Simulation summary

Formula  Space group  Functional  Density of states N(E) averaged over approximately E<sub>F</sub> ± 0.4 eV [states/eV per atom]
Tl2SbBi  F-43m  HSE06 hybrid DFT  0.145